Simulation summary

Task: estimate the MACE-MPA-0 (machine-learned potential) result for Hf2RhAg3 (space group P4mm).
Answer: elastic stiffness constant C44 55.93 GPa and Poisson's ratio ν_H in the Hill approximation 0.382

Task: estimate the SevenNet-0 (machine-learned potential) result for Cs2GeCl2Br2 (space group I4/mmm).
Answer: elastic stiffness constant C44 0.59 GPa, Poisson's ratio ν_H in the Hill approximation 0.377, speed of sound (longitudinal, polycrystalline) 2.334 km/s, S-wave velocity of the polycrystalline material 1.036 km/s and Θ_D (elastic) 104.8 K

Task: estimate the DFT-PBEsol result for BaNa2Mg (space group Fm-3m).
Answer: elastic stiffness constant C44 7.10 GPa, Drude plasma energy ħω_p averaged over directions 3.381 eV, ρ_0λ averaged over transport directions 21.34 10⁻¹⁶ Ω m² and Poisson's ratio ν_H in the Hill approximation 0.361

Task: estimate the MACE-MPA-0 (machine-learned potential) result for Y3Fe2Zn (space group P4/mmm) (remark: doubtful: it relaxed to a cell whose proportions differ from the given one's by over 8%).
Answer: elastic stiffness constant C44 31.26 GPa, Poisson's ratio ν_H in the Hill approximation 0.225, speed of sound (longitudinal, polycrystalline) 3.969 km/s, S-wave velocity of the polycrystalline material 2.364 km/s and Θ_D (elastic) 281.9 K

Q: What does PET-OMAD-S (machine-learned potential) give for Cs2LiRhBr6 (space group P-3m1)?
A: The elastic stiffness constant C44 is 2.11 GPa, the highest Γ-point phonon frequency of the simulation cell is 293.3 cm^-1, the Poisson's ratio ν_H in the Hill approximation is 0.295, the speed of sound (longitudinal, polycrystalline) is 1.991 km/s, the S-wave velocity of the polycrystalline material is 1.074 km/s and the Θ_D (elastic) is 114.3 K.

Q: What does PET-OMAD-S (machine-learned potential) give for rocksaline MgMoN2 (under an applied pressure of 3 GPa)?
A: The elastic stiffness constant C44 is 189.3 GPa, the Poisson's ratio ν_H in the Hill approximation is 0.192, the speed of sound (longitudinal, polycrystalline) is 9.118 km/s, the S-wave velocity of the polycrystalline material is 5.630 km/s and the Θ_D (elastic) is 874.3 K.

Q: What does SevenNet-0 (machine-learned potential) give for TaAu3Al2 (space group P4/mmm)?
A: The elastic stiffness constant C44 is 3.21 GPa, the Poisson's ratio ν_H in the Hill approximation is 0.474, the speed of sound (longitudinal, polycrystalline) is 3.264 km/s, the S-wave velocity of the polycrystalline material is 0.721 km/s and the Θ_D (elastic) is 94.99 K.

Task: estimate the HISS result for B4N2PAs (space group P3m1).
Answer: elastic stiffness constant C44 173.6 GPa, Poisson's ratio ν_H in the Hill approximation 0.177, Vickers hardness predicted by an empirical model 28.75 GPa, speed of sound (longitudinal, polycrystalline) 10.92 km/s, S-wave velocity of the polycrystalline material 6.838 km/s and Θ_D (elastic) 1077 K

Q: What does SevenNet-l3i5 (machine-learned potential) give for AgLiHgSiS4 (space group I-4)?
A: The elastic stiffness constant C44 is 18.17 GPa, the Poisson's ratio ν_H in the Hill approximation is 0.340, the speed of sound (longitudinal, polycrystalline) is 3.822 km/s, the S-wave velocity of the polycrystalline material is 1.881 km/s and the Θ_D (elastic) is 223.9 K.

Q: What does PET-OMAD-S+D3(BJ) (machine-learned potential) give for RbKO (space group P42/mmc)?
A: The elastic stiffness constant C44 is 2.28 GPa and the Poisson's ratio ν_H in the Hill approximation is 0.379.

Q: What does PET-OMat-S (machine-learned potential) give for Co2NiSn2 (space group R3m)?
A: The elastic stiffness constant C44 is 28.21 GPa, the Poisson's ratio ν_H in the Hill approximation is 0.414, the speed of sound (longitudinal, polycrystalline) is 4.110 km/s, the S-wave velocity of the polycrystalline material is 1.575 km/s and the Θ_D (elastic) is 216.4 K.

Q: What does PET-OMat-S (machine-learned potential) give for Zr3IrZnNiAl3 (space group P-6) (remark: doubtful: it relaxed to a cell whose proportions differ from the given one's by over 8%)?
A: The elastic stiffness constant C44 is 95.21 GPa, the Poisson's ratio ν_H in the Hill approximation is 0.324, the speed of sound (longitudinal, polycrystalline) is 5.174 km/s, the S-wave velocity of the polycrystalline material is 2.638 km/s and the Θ_D (elastic) is 341.5 K.

Q: What does DFT-HSE06 give for YScCSe (space group P-6m2)?
A: The elastic stiffness constant C44 is 78.63 GPa, the Poisson's ratio ν_H in the Hill approximation is 0.223, the speed of sound (longitudinal, polycrystalline) is 6.499 km/s, the S-wave velocity of the polycrystalline material is 3.879 km/s and the Θ_D (elastic) is 485.9 K.

Q: What does PET-OMat-S (machine-learned potential) give for Hg2SnGeAs4 (space group I-4)?
A: The elastic stiffness constant C44 is 29.24 GPa, the Poisson's ratio ν_H in the Hill approximation is 0.315, the speed of sound (longitudinal, polycrystalline) is 3.510 km/s, the S-wave velocity of the polycrystalline material is 1.824 km/s and the Θ_D (elastic) is 199.7 K.

Task: estimate the PET-OMAD-S (machine-learned potential) result for ZrPt2Cu (space group I4/mmm).
Answer: elastic stiffness constant C44 91.94 GPa, Poisson's ratio ν_H in the Hill approximation 0.331, speed of sound (longitudinal, polycrystalline) 4.474 km/s, S-wave velocity of the polycrystalline material 2.250 km/s and Θ_D (elastic) 302.1 K

Q: What does vdW-DF-C09 give for Al2NP (space group R3m)?
A: The elastic stiffness constant C44 is 49.68 GPa, the Poisson's ratio ν_H in the Hill approximation is 0.284, the Vickers hardness predicted by an empirical model is 8.347 GPa, the speed of sound (longitudinal, polycrystalline) is 8.259 km/s, the S-wave velocity of the polycrystalline material is 4.539 km/s and the Θ_D (elastic) is 606.6 K.